Simulation summary

K2CdAu4S4 [Ibam] by r2SCAN with spin–orbit coupling -> r2SCAN+SOC band gap 2.15 eV [experiment: K2CdAu4S4 (orthorhombic): band gap 2.79 eV]
C14H12BrNO [P-1] by r2SCAN with spin–orbit coupling -> r2SCAN+SOC band gap 2.01 eV
C10H8ClN3O4 [P-1] by r2SCAN with spin–orbit coupling -> r2SCAN+SOC band gap 2.00 eV
K$_{6}$OTe$_{2}$ [P-3m1] by r2SCAN with spin–orbit coupling -> r2SCAN+SOC band gap 2.00 eV
La$_{2}$ZnS$_{4}$ [P2$_{1}$/m] by r2SCAN with spin–orbit coupling -> r2SCAN+SOC band gap 1.09 eV
Sr2H3I [P-3m1] by r2SCAN with spin–orbit coupling -> r2SCAN+SOC band gap 2.65 eV
KHg$_{2}$RhF$_{8}$ [P2/m] by r2SCAN with spin–orbit coupling -> r2SCAN+SOC band gap 1.03 eV
C$_{18}$H$_{6}$S$_{3}$ [P2$_{1}$] by r2SCAN with spin–orbit coupling -> r2SCAN+SOC band gap 2.67 eV
C$_{12}$H$_{4}$F$_{6}$ [C2/c] by r2SCAN with spin–orbit coupling -> r2SCAN+SOC band gap 4.06 eV
C$_{7}$H$_{6}$N$_{2}$O$_{5}$ [Cc] by r2SCAN with spin–orbit coupling -> r2SCAN+SOC band gap 2.74 eV
CH6BeCl3P [Pc] by r2SCAN with spin–orbit coupling -> r2SCAN+SOC band gap 5.88 eV
Sr6SbP3 [P21/m] by r2SCAN with spin–orbit coupling -> r2SCAN+SOC band gap 1.12 eV
C6H12N2O7P2 [P-1] by r2SCAN with spin–orbit coupling -> r2SCAN+SOC band gap 4.76 eV
Ac$_{4}$N$_{2}$Se$_{2}$S [C2/m] by r2SCAN with spin–orbit coupling -> r2SCAN+SOC band gap 1.26 eV
GaSiTe [R-3m] by r2SCAN with spin–orbit coupling -> r2SCAN+SOC band gap 0.74 eV
PdSiTe3 [C2/m] by r2SCAN with spin–orbit coupling -> r2SCAN+SOC band gap 0.80 eV